DFT results

Formula, System, Method, Remark, Result
single H_Si defect 1.9 Å beneath the Si-terminated TaSi2(10-12) surface, "H relaxed to one side of the vacancy, including the energy of vacancy formation", rev-vdW-DF2, "metastable, as a structure with a displaced host atom lies over 1 eV lower", height of H above the clean surface's top atoms -1.23 Å; displacement of H from the lattice site 1.08 Å; distance from H to the nearest Si 1.68 Å; distance from H to the nearest Ta 1.98 Å; Bader charge of H -0.53 e; largest displacement of a host atom 0.63 Å
the transition state for diffusion of H into the Ru(10-10) surface, "the most weakly bound atom of an adsorbed layer of 14.4 H atoms/nm² (10 per cell), with the others left on the surface, between its most stable site on the surface and that up to 2.15 Å deep", rev-vdW-DF2, the saddle leads to a state with another adatom moved, height of H above the clean surface's top atoms -0.49 Å; distance from H to the nearest Ru 1.67 Å; distance from H to the nearest other H of the layer 2.23 Å; Bader charge of H -0.19 e
subsurface H_i at the Si-terminated hexagonal MoSi2(10-11) surface, "most favorable subsurface site in the top 2.15 Å for the most weakly adsorbed atom at a coverage of 9.8 H atoms per nm² (7 per supercell), the rest left on the surface", rev-vdW-DF2, -, height of H above the clean surface's top atoms -2.19 Å; distance from H to the nearest Mo 1.84 Å; distance from H to the nearest Si 1.94 Å; distance from H to the nearest other H of the layer 3.14 Å; Bader charge of H -0.40 e
H in place of one Sc atom 2.6 Å below the Sc-terminated ScSi(010) surface, "axes c < a < b, H sits at the side of the vacancy, whose formation is included", rev-vdW-DF2, "run without spin, though it may be magnetic", height of H above the clean surface's top atoms -3.58 Å; displacement of H from the lattice site 2.30 Å; distance from H to the nearest Sc 2.04 Å; distance from H to the nearest Si 2.44 Å; Bader charge of H -0.55 e; largest displacement of a host atom 0.10 Å
MnP-type RhSi(011) slab with one H-for-Si substitution 1.4 Å from its Si-terminated surface, "axis setting b < a < c, H sits beside the vacancy centre, formation of the vacancy included", rev-vdW-DF2, -, height of H above the clean surface's top atoms -0.10 Å; displacement of H from the lattice site 1.63 Å; distance from H to the nearest Rh 1.76 Å; Bader charge of H -0.15 e; largest displacement of a host atom 0.43 Å
NiSi(010) slab with one H atom substituted at the Si site 5.0 Å below its Ni/Si-terminated surface, "axis setting b < a < c, H sits beside the vacancy centre, formation of the vacancy included", rev-vdW-DF2, -, height of H above the clean surface's top atoms -5.06 Å; displacement of H from the lattice site 0.94 Å; distance from H to the nearest Ni 1.66 Å; Bader charge of H -0.20 e; largest displacement of a host atom 0.17 Å
H in place of one Ru atom 2.1 Å below the Al/Ru-terminated RuAl(110) surface, "H sits at the side of the vacancy, whose formation is included", rev-vdW-DF2, -, height of H above the clean surface's top atoms -2.13 Å; displacement of H from the lattice site 1.30 Å; distance from H to the nearest Ru 1.65 Å; Bader charge of H -0.45 e; largest displacement of a host atom 0.13 Å